Calculated properties

With r2SCAN+rVV10 shifted to the HSE06 gap, we obtain for GaTeSe2 (space group P1) a principal refractive index at 589 nm (43° from b) of 3.33, a principal refractive index at 589 nm (48° from b) of 3.64 and a 589 nm refractive index for polarization 24° off the c-axis of 4.12.
With r2SCAN, we obtain for orthorhombic Al9 Ga2 La3 (space group Immm) a real part of the relative permittivity at 633 nm of -7.2 and an ε2 at 633 nm of 29.
Calculations on tetragonal In3 Pd1 Pt12 (space group P4/mmm) with r2SCAN yield a DOS at EF with SOC of 0.81 per eV per atom.
With r2SCAN, we obtain for tetragonal Mg5 Sc4 Zr4 (space group I4/m) a product of resistivity and electron mean free path along the least favourable axis of 30.9 ×10⁻¹⁶ Ω m² and a transport spin polarisation of 2 %.
With r2SCAN, we obtain for monoclinic Ge1 Na2 Se4 Zr1 (space group P2/m) an average Bader volume of Na of 9.6 Å^3, an average Bader volume of Zr of 13.9 Å^3, an average Bader volume of Ge of 17.3 Å^3 and an average Bader volume of Se of 34.6 Å^3.
Calculations on C19H11Cl2F3N4O (space group Cc) with r2SCAN+rVV10 yield a ⟨q_Bader⟩(C) of 0.34 e, a ⟨q_Bader⟩(H) of 0.12 e, a ⟨q_Bader⟩(O) of -1.24 e, a ⟨q_Bader⟩(N) of -1.04 e, a ⟨q_Bader⟩(Cl) of -0.18 e and a ⟨q_Bader⟩(F) of -0.68 e.
Calculations on rhombohedral Li3 Pu3 S8 V1 (space group R-3m) with HSE06 yield a theoretical energy gap of 0.0 eV.
With r2SCAN+U, we obtain for trigonal Cr1 O6 Pa1 Zr1 (space group P-31c) a chromium 3d occupation number per atom of 4.0, an occupied Cr 3d band center relative to the valence band maximum of -2.20 eV, a protactinium 6d occupation number per atom of 1.5, an occupied Pa 6d band center relative to the valence band maximum of -3.71 eV, a protactinium 5f occupation number per atom of 1.5 and an occupied Pa 5f band center relative to the valence band maximum of -2.18 eV.
Calculations on tetragonal Ir3 Ni1 Sb4 Sr2 (space group P-4m2) with r2SCAN yield a nickel 3d occupation number per atom of 9.0, a centre of gravity of the occupied Ni 3d states with respect to the Fermi energy of -1.61 eV, an iridium 5d occupation number per atom of 8.4, a centre of gravity of the occupied Ir 5d states with respect to the Fermi energy of -2.77 eV, an antimony 5s occupation number per atom of 1.6 and a centre of gravity of the occupied Sb 5s states with respect to the Fermi energy of -10.23 eV.
Calculations on cubic Ir1 Rh5 S8 (space group F-43m) with r2SCAN yield an intraband plasma frequency of 3.03 eV, a vF,rms of 3.72 ×10⁵ m/s and a product of electrical resistivity ρ and carrier mean free path λ of 22.1 ×10⁻¹⁶ Ω m².
Calculations on trigonal I7 In3 S1 (space group P3m1) with r2SCAN+rVV10 yield a theoretical min. direct gap (incl. SOC) of 1.28 eV.
With r2SCAN, we obtain for tetragonal In4 Sn1 Sr2 Zn3 (space group P-4m2) a Sr 4d contribution to N(EF) in states per eV per Sr atom of 0.27, a Zn 3d contribution to N(EF) in states per eV per Zn atom of 0.007, an In 5s contribution to N(EF) in states per eV per In atom of 0.032, an In 5p contribution to N(EF) in states per eV per In atom of 0.29, a Sn 5s contribution to N(EF) in states per eV per Sn atom of 0.055 and a Sn 5p contribution to N(EF) in states per eV per Sn atom of 0.20.
Calculations on orthorhombic Ag2 Dy1 Tb1 Te4 (space group Cmm2) with r2SCAN+rVV10 shifted to the HSE06 gap (remark: 4f levels left out) yield a theoretical onset energy in excess of the band gap Eg of 0.48 eV, a threshold energy for direct absorption of 10 per micrometer of 2.53 eV, an α at 589 nm (direct transitions only) of 2.9 per μm and a η_max of an ideal 0.5 μm thick solar cell (direct transitions only) of 19.7 %.
Calculations on Rb2Tl3PuO6 (space group C2/m) with r2SCAN yield a nearest-neighbour bond length d(Pu–O) of 1.94 Å, a nearest-neighbour bond length d(Tl–O) of 2.46 Å and a nearest-neighbour bond length d(Rb–O) of 2.80 Å.
With r2SCAN+rVV10, we obtain for SnO2Se2Cl8 (space group C2/c) a me* of 1.10 mₑ.
With r2SCAN, we obtain for trigonal C1 Mo1 V1 (space group P3m1) an average imaginary part of the interband relative permittivity (800–2500 nm) of 32.
Calculations on RbAcW2O8 (space group C2/m) with HSE06 yield a theoretical energy gap of 5.3 eV.
With r2SCAN, we obtain for orthorhombic Ga5 Sn1 Zn2 (space group Immm) an average Bader volume of Zn of 15.7 Å^3, an average Bader volume of Ga of 18.1 Å^3 and an average Bader volume of Sn of 26.0 Å^3.
With r2SCAN+rVV10, we obtain for monoclinic In1 Np2 S6 Tl3 (space group C2/m) a size of the spin moment per neptunium atom with spin-orbit interaction included of 3.41 μB and a total spin magnetic moment with spin-orbit coupling of 7.72 μB per formula unit.
Calculations on monoclinic Ni1 Pd3 Y4 (space group Pm) with r2SCAN yield an yttrium 4d occupation number per atom of 2.0, a centre of gravity of the occupied Y 4d states with respect to the Fermi energy of -2.14 eV, a nickel 3d occupation number per atom of 8.9, a centre of gravity of the occupied Ni 3d states with respect to the Fermi energy of -1.60 eV, a palladium 4d occupation number per atom of 9.3 and a centre of gravity of the occupied Pd 4d states with respect to the Fermi energy of -3.51 eV.
Calculations on orthorhombic ordered K₀.₆Na₀.₄I (space group Immm) with r2SCAN+rVV10 yield a hole effective mass along a of 1.9 mₑ, a hole eff. mass (b direction) of 2.2 mₑ and a mh* along c of 6.7 mₑ.
With r2SCAN, we obtain for BaRuZn2Ge (space group P4/mmm) a nearest-neighbour bond length d(Ru–Ge) of 2.35 Å, a nearest-neighbour bond length d(Ru–Zn) of 2.46 Å and a nearest-neighbour bond length d(Ba–Zn) of 3.40 Å.
With r2SCAN+rVV10, we obtain for monoclinic C₁₃H₁₈N₂OS (space group Cc) a bulk/shear modulus ratio of 2.34, a longitudinal sound velocity of 3.70 km/s, a vt of 1.93 km/s, a Debye-averaged speed of sound of 2.16 km/s, a T_Debye of 313 K and a κL,min of 0.99 W/mK.
Calculations on orthorhombic Al3 Ga8 Zn2 (space group Cmmm) with r2SCAN yield an aluminum 3p occupation number per atom of 1.9 and a centre of gravity of the occupied Al 3p states with respect to the Fermi energy of -5.01 eV.